Computed values

When CuCd2GaSe4 (I-42m, tetragonal) is calculated with HSE06 + SOC, the n_i at 900 K is 9.5e+15 per cm³.
When ZnGa4As4S (R3m, rhombohedral) is calculated with HSE06 + SOC, the n_i at 900 K is 3.4e+15 per cm³.
We ran HSE06 + SOC on BiCuSe2 (Pnma) and found that its n_i at 600 K is 1.2e+17 per cm³ and its n_i at 900 K is 2.9e+18 per cm³.
When silver bismuth ditelluride (R-3m, rhombohedral) is calculated with r²SCAN + SOC (remark: The undoped crystal's own electrons and holes change the coefficient by 10 μV/K or more up to 10²⁰ per cm³ at 300 K, up to 10²⁰ at 600 K and up to 10²¹ at 900 K, and the second set's often at heavier doping and lower temperature too. Those values hang on the overlap, and on giving electrons and holes the same relaxation time. r2SCAN can close a real gap. HSE06 gives these bands a gap of 0.15 eV), the n_i at room temperature is 2.8e+19 per cm³, the n_i at 600 K is 8.2e+19 per cm³ and the n_i at 900 K is 1.7e+20 per cm³.